Simulation summary

Within a learned potential, on a structure that the potential relaxed and DFT didn't, triclinic Y2HgSe4 in #2 is found to have a volume by a learned potential, on a structure that it relaxed and DFT didn't of 28.44 Å³ per atom, a formation energy by a learned potential, on a structure that it relaxed and DFT didn't of -1.596 eV per atom and an energy above rivals by a learned potential, on a structure that it relaxed and DFT didn't of 49 meV per atom.